When Al2 P1 Sb1 (P3m1) is calculated with r²SCAN, the formation energy from the elements is -0.41 eV/atom.
When In4Al3P6Sb (R3m) is calculated with GGA-PBEsol, the formation energy from the elements is -0.27 eV/atom.